elpasolite Cs2NaBiF6 (Fm-3m)
functional: r2SCAN meta-GGA
calculated density: 5.29 g/cm3
formation energy ΔE_cp relative to the most competing phases: -30 meV per atom
energy of cohesion: 3.86 eV atom⁻¹

LiCoCrF6 (Cmmm)
functional: r2SCAN+U
calculated band gap E_g: 2.87 eV